r2SCAN meta-GGA run on Si, Pt on a lattice site, spin state with total moment 0 μB for defect charge +2 and 1 μB for defect charge +1 (remark: one charge would lose its carrier to a band; such values missed their lab check) finished: lattice relaxation energy in charge state +2, starting from the relaxed structure of charge state +1 = 0.09 eV, Huang-Rhys parameter for charge state +2, from the relaxed geometry of charge state +1 = 6.1, ħΩ (charge +2, +2/+1 configuration coordinate) = 15 meV, lattice relaxation energy in charge state +1, starting from the relaxed structure of charge state +2 = 0.04 eV, Huang-Rhys parameter for charge state +1, from the relaxed geometry of charge state +2 = 2.4, ħΩ (charge +1, +2/+1 configuration coordinate) = 16 meV
rev-vdW-DF2//PBE0-D3(BJ) run on gas-phase reaction Al(CH3CH(CH2)CH3)2(Me-amd) → AlH(CH3CH(CH2)CH3)(Me-amd) + CH3C(CH2)CH3, Me-amd: N,N'-dimethylacetamidinate (remark: not checked against measurements) finished: 298 K enthalpy of reaction = 92.0 kJ mol⁻¹
r²SCAN+rVV10 with HSE06 band edges run on α-GeSe (Pnma), interstitial N (remark: a lower state may be missing; a further charge may be stable) finished: highest stable defect charge state = 1 e
r²SCAN ΔSCF on r²SCAN+rVV10 geometries run on hydroxylated monoclinic ZrO2(-111), with 4.5 bridging OH per nm², N atom (in C6H17N2OZr; bonded to 2 C and Zr, and to Zr of the surface) of the adsorbed product of the step O-Zr(NEtMe)3* + H2O → O-Zr(NEtMe)2(OH)* + HNEtMe (earlier: Zr(NEtMe)4 binds at O-H and loses NEtMe as HNEtMe), coverage 0.75 per nm² (remark: not checked against measurements; the product may have lower forms) finished: ΔEB(N 1s) relative to N bound to 2 C and Zr in TEMAZr vapor = 0.05 eV, initial-state part of the N 1s shift (relative to N bonded to 2 C and Zr in gaseous Zr(NEtMe)4) = 0.99 eV, final-state (screening) part of the N 1s shift (relative to N bonded to 2 C and Zr in gaseous Zr(NEtMe)4) = -0.94 eV
r²SCAN + T-matrix and Boltzmann transport run on zinc-blende BP, As in an interstitial position, N_defect = 1e20 cm^-3, charge state -1, free-carrier scattering omitted (remark: this method missed its lab check on dopants that give free carriers) finished: relative decrease in lattice thermal conductivity κL at 300 K = 73 %, defect-induced thermal resistivity at 300 K = 5.7 m K/kW
HSE06-D3(BJ)//r²SCAN+rVV10 run on amorphous Al2O3 with 7.2 OH per nm², reaction [C4H9O3P]H* + MoO2Cl2 → [C4H9O3P]MoOCl2(OH)* at a full inhibitor layer of butylphosphonic acid (bound by BuPO3H2 + OH* → PC4H10O3* + H2O; 5.4 per nm²), 1.11 nm² cell (remark: not checked against measurements; one patch of a glass that a learned potential made; the reference layer relaxed to a lower form; the slab has a lower form) finished: ΔEr for forming the adsorbed products from the non-interacting reactants = -0.04 eV
optB88-vdW//r²SCAN+rVV10 run on clean ruthenium (0001) surface, inhibitor layer of 1-octanethiol (bound by OctSH → C8H17S* + ½ H2), surface cell area 1.57 nm² (remark: r2SCAN+rVV10 missed its lab check on layers' densities and losses) finished: saturation coverage, until sites run out or further molecules gain over 2.0 eV less than the first = 5.7 molecules per nm²
B3LYP-D4/C-PCM with no outer waters run on [Mg(C6H4O2)(H2O)4] species in an aqueous medium, octahedral, singlet, ligand bound by 2 phenolic O; ligand, in any protonation state: catecholate finished: O–H distance for the bond involving the most positive hydrogen atom = 0.970 angstrom, zero-point vibrational energy (ZPVE) = 479.2 kJ mol⁻¹, CN_Mg = 6
PBEsol ΔSCF on r²SCAN+rVV10 geometries run on clean (-111) face of HfO2 in the monoclinic phase, Hf atom (in Cl3Hf; bonded to 3 Cl, and to 2 O of the surface) of the adsorbed product of the step HfCl4 → HfCl3* + Cl*, adsorption density 0.76 nm⁻² (remark: its lab check passed, but had no case like this; its calibration, in a metal, may not carry over; the product may have lower forms; less sure for a transition metal in a compound) finished: Hf 4f7/2 XPS peak position on a binding-energy scale zeroed at the adsorbate-free surface's vacuum level and calibrated with one measured line = 21.85 eV
PBEsol ΔSCF on r²SCAN geometries run on 4H-SiC, vacancy-F pair (V_C–F_C), 4H polytype, charge +3, on the C site with 4 Si at 1.89 Å and the C site with 4 Si at 1.88 to 1.90 Å, atom: F with 3 Si at 1.83 to 2.28 Å, part of the defect (remark: such values missed their lab check, which had only other elements) finished: F 1s binding energy minus that of fluorine substituting for carbon in charge state +1 = 0.72 eV
r²SCAN+rVV10 run on non-crystalline SiCN hydrogenated to 21 at.% H (cell formula Si46N32C26H28), one CH4 molecule, at rest in the lowest-energy site of one cell, centered 2.19 Å from the nearest atom of the pristine glass, shortest H–H contact 2.01 Å (remark: the glass is a bond-switching model; for the intact gas, which may also react with the glass) finished: 7th highest harmonic frequency of the guest (host atoms fixed) = 1320 cm⁻¹, 8th highest harmonic frequency of the guest (host atoms fixed) = 1320 cm⁻¹, 9th highest harmonic frequency of the guest (host atoms fixed) = 1310 cm⁻¹, 10th highest harmonic frequency of the guest (host atoms fixed) = 310 cm⁻¹, 11th highest harmonic frequency of the guest (host atoms fixed) = 240 cm⁻¹, 12th highest harmonic frequency of the guest (host atoms fixed) = 190 cm⁻¹
scalar-relativistic LDA run on hydrogen–ruthenium neutral-atom pair in isolation, head-on approach along the lowest potential curve found, at the stated c.m. energy (remark: not checked against measurements) finished: minimum interatomic separation R_min in a collision at 1 eV = 1.072 angstrom, minimum interatomic separation R_min in a collision at 3 eV = 1.010 angstrom, minimum interatomic separation R_min in a collision at 10 eV = 0.878 angstrom, minimum interatomic separation R_min in a collision at 30 eV = 0.709 angstrom, minimum interatomic separation R_min in a collision at 100 eV = 0.511 angstrom, minimum interatomic separation R_min in a collision at 300 eV = 0.3417 angstrom
DFT-LDA run on a 5-layer stack of WS2 in AbA BcB CbC BaB AbA stacking, sites lettered from the bottom, anions in capitals (remark: not checked against measurements) finished: a (fixed at the monolayer value) = 3.131 angstrom, potential step (top vacuum minus bottom vacuum) = -158.7 mV, out-of-plane polarization P_2D (positive upward) = -1.405 pC/m
RPBE//rev-vdW-DF2 run on reaction SiOH* → OH* + Si* on Si-terminated tetragonal MoSi2(112) (remark: not checked against measurements; the surface itself rearranges) finished: ΔE of reaction with adsorbates at infinite separation = -0.59 eV
r²SCAN + T-matrix and Boltzmann transport run on bixbyite In2O3, Hf atom occupying an In lattice site, In position of site symmetry C2, defect charge +1, defect density 1E20/cm³, electron-phonon scattering not included (remark: this method missed its lab check on dopants that give free carriers; the defect's scattering is probably a little low) finished: average phonon-defect scattering rate at 0.5 THz = 0.0068 ns⁻¹, average phonon-defect scattering rate at 1 THz = 0.12 ns⁻¹, average phonon-defect scattering rate at 1.5 THz = 0.70 ns⁻¹, average phonon-defect scattering rate at 2 THz = 2.7 ns⁻¹, average phonon-defect scattering rate at 3 THz = 16 ns⁻¹, average phonon-defect scattering rate at 4 THz = 25 ns⁻¹
HSE06 on r²SCAN geometries run on low-density a-InGaZnO4 model with ρ = 5.53 g·cm⁻³, O atom (bonded to 3 In; 3.48 Å from the defect) at interstitial H (charge -1; as a hydroxyl; nearest metals In at 2.6 Å, Ga at 2.6 Å, Ga at 3.1 Å, In at 3.3 Å and Ga at 3.4 Å) (remark: such values missed their lab check; a learned potential made the glass; metals trap two of the electrons, and in HSE06 such forms are almost never as stable as charge +1) finished: electric quadrupole coupling constant C_Q of the O-17 nucleus = 3.28 MHz
RPBE on r²SCAN geometries run on Cu3Pd (Pm-3m, #221), superlattice extrinsic stacking fault (SESF) on (111), formed by 1/3[-1-12] slip on both of two consecutive planes (remark: the same calculation in r2SCAN missed its lab check) finished: planar fault energy = 17.5 mJ/m²
HSE06 on r²SCAN+rVV10 geometries run on a bilayer of WSSe (Se-W-S from the bottom) on MoSSe (Se-Mo-S from the bottom) in AbA BaB stacking, sites lettered from the bottom, anions in capitals, strained to a common lattice (remark: not checked against measurements) finished: VBM at Γ relative to the vacuum level above = -6.144 eV, layer-resolved VBM weight (layer 1, numbered bottom to top) = 13 %, layer-resolved VBM weight (layer 2, numbered bottom to top) = 87 %, K-valley conduction band edge Ec relative to the vacuum level on the upper side = -5.079 eV, contribution of layer 1 from the bottom to the conduction band minimum = 100 %, contribution of layer 2 from the bottom to the conduction band minimum = 0.00 %
PBEsol on rescaled r²SCAN geometries run on TiN (Fm-3m, #225), bound He–vacancy pair, with the vacancy on the N site,, He with 3 Ti and 3 N neighbors, including vacancy formation, chemical potentials from gaseous He and pure N (remark: not checked against measurements) finished: solution energy E_sol excluding zero-point energy = 6.11 eV, solution energy with zero-point vibrational energy (ZPVE) evaluated at the r2SCAN level = 6.20 eV
r2SCAN meta-GGA run on amorphous indium gallium zinc oxide with an atomic ratio of In:Ga:Zn = 2:1:1, O vacancy (charge +1; the missing O was bonded to 1 Ga and 2 Zn; nearest metals Ga at 1.8 Å, Zn at 2.0 Å, Zn at 2.8 Å, Zn at 3.0 Å and Zn at 3.3 Å) (remark: not checked against measurements; a learned potential made the glass; this form is never the stable one in HSE06) finished: RMS field spread σB of the whole In, Ga and H EPR hyperfine pattern about its center of gravity = 89.4 mT, second-moment width √M2 of the full In, Ga and H ESR hyperfine envelope omitting the nucleus with the largest share of M2 = 9.5 mT, participation ratio (PR) of the spin density as a fraction of a roughly 170-atom cell = 0.032
r²SCAN+rVV10 run on InN(10-10) clean surface, reaction Si (adatom) + In (top layer) → Si (top layer) + In (adatom) (an adatom's exchange into the top layer), 1.61 nm² supercell (remark: not checked against measurements; a carrier lies partly on the slab's underside; its electronic state is in doubt) finished: barrier height with respect to an intermediate = 0.91 eV, reverse activation barrier Ea(rev) = 3.15 eV
vdW-DF2 run on ZrCp(NMe2)3 adsorbed on Mo(110), with half a layer of O in threefold hollows (2×1), coverage 0.89 per nm², intact (remark: at best metastable, as a reacted form is lower in r2SCAN+rVV10) finished: closest bonding distance of adsorbate Zr to surface O = 2.24 angstrom
harmonic transition-state theory on optB88-vdW//rev-vdW-DF2 run on reaction of adsorbed Si3H8 with adsorbed Cl to form adsorbed SiH3SiH2SiH2 and adsorbed HCl on the Si-terminated (111) facet of CoSi2 (remark: the same calculation in rev-vdW-DF2 missed its lab check on barriers; a pose with a barely broken bond is lower; a lower path, on which other bonds change too, may exist; DFT didn't follow the whole path) finished: log₁₀(k_−1/s⁻¹), reverse step, per site with θ = 1 for each reacting adsorbate, T = 300 °C = 4.0
r2SCAN meta-GGA run on TiPdGe (P-62m, #189), r2SCAN lattice parameters and atomic positions finished: resistivity–mean free path product for transport along a, constant-λ approximation = 65.1 ×10⁻¹⁶ Ω m², ρ₀λ product along c (constant mean free path approximation) = 41.3 ×10⁻¹⁶ Ω m², ratio λ/⟨σ⟩ of mean free path to direction-averaged conductivity (constant λ) = 54.6 ×10⁻¹⁶ Ω m²
transition-state theory on rev-vdW-DF2//r²SCAN+rVV10 run on a-SiO2 with a surface OH coverage of 4.1 per nm², reaction O-H* + TiCl4 → O-TiCl3* + HCl at a full inhibitor layer of bis(dimethylamino)dimethylsilane (bound by SiMe2(NMe2)2 + H* → SiC4H12N* + C2H7N; 2.1 per nm²), 10 Pa gas pressure, 1.45 nm² cell (remark: not checked against measurements; one patch of a glass that a learned potential made; the slab has a lower form; with estimated vibrations) finished: log10 of the net turnover frequency in s⁻¹ at 150 °C, neglecting competing reactions = -2.0, log10 of the net turnover frequency in s⁻¹ at 250 °C, neglecting competing reactions = -1.7, log10 of the net turnover frequency in s⁻¹ at 350 °C, neglecting competing reactions = -1.5
DFT (PBEsol) run on cluster of 3 copper atoms on a bare (10-10)-oriented wurtzite ZnO substrate, adsorbed without reacting with the surface (remark: the same calculation in r2SCAN+rVV10 missed its lab check) finished: energy of the heaped or upright form less the flat-lying form = 0.45 eV
PBE0-D3(BJ)//ωB97X-D3(BJ) run on gas-phase dissociative ionization e⁻ + EtPO3H2 → PO(OH)2 + C2H5⁺ + 2 e⁻, parent molecule: ethylphosphonic acid (remark: not checked against measurements) finished: thermochemical threshold at 0 K = 11.89 eV
ωB97M(2)//PBE0-D3(BJ) run on the gas-phase reaction Ge(tBu)4 → GeH(tBu)3 + Me2C=CH2 (remark: not checked against measurements) finished: molar enthalpy of reaction, Δ_rH_m, at 298 K = 60.1 kJ mol⁻¹
transition-state theory on rev-vdW-DF2//r²SCAN+rVV10 run on bare W(110), reaction HfCl4 → HfCl3* + Cl* at a full inhibitor layer of ethanol (bound by EtOH → C2H5O* + ½ H2; 6.7 per nm²), 1.48 nm² cell, gas at 10 Pa (remark: not checked against measurements; a product has no bond to the surface, and might desorb; from a constrained structure, not a true saddle; includes a rearrangement of the surface; the inhibitors move aside, over an unknown barrier; the top may be a constrained point on the way into the layer; with estimated vibrations) finished: log10 of the net turnover frequency in s⁻¹ at 150 °C, neglecting competing reactions = -13.0, log10 of the net turnover frequency in s⁻¹ at 250 °C, neglecting competing reactions = -10.6, log10 of the net turnover frequency in s⁻¹ at 350 °C, neglecting competing reactions = -8.9
r²SCAN + harmonic transition-state theory run on Si4O5N2 layer on Si(001), Si dangling bond (backed by three Si, a model of the Pb1 centre) near the interface, 1.0 Å into the Si from interface 2, total charge 0, reaction: Si-H + H2O → Si-OH + H2 (remark: one path at one site in one model; the bonds that change differ from those named; the products have a lower arrangement; only H's modes are counted; no tunnelling; not checked against measurements) finished: reverse-rate isotope ratio, H over D, at T = 125 °C = 2.5, reverse-rate isotope ratio, H over D, at T = 400 °C = 2.2
HSE06 ΔSCF on r²SCAN geometries run on amorphous indium gallium zinc oxide with an atomic ratio of In:Ga:Zn = 2:2:1, O atom (of a hydroxyl; neighbours Ga at 1.88 Å (which has 4 O), In at 2.13 Å (5 O); H at 0.972 Å; 0.97 Å from the defect) at interstitial H (charge -1; as a hydroxyl; nearest metals Ga at 2.3 Å, In at 2.7 Å, Ga at 2.9 Å, In at 2.9 Å and Ga at 2.9 Å) (remark: a learned potential made the glass; metals trap two of the electrons, and in HSE06 such forms are almost never as stable as charge +1; without the cell's charged background, about 0.2 eV higher per unit of positive charge) finished: O 1s XPS binding energy shift vs. the mean over O atoms in the defect-free film = 2.17 eV
scalar-relativistic ωB97M-V run on selenium–tantalum neutral-atom pair in isolation, head-on approach along the lowest potential curve found, at the stated c.m. energy (remark: not checked against measurements) finished: minimum interatomic separation R_min in a collision at 1000 eV = 0.672 angstrom, minimum interatomic separation R_min in a collision at 3000 eV = 0.4965 angstrom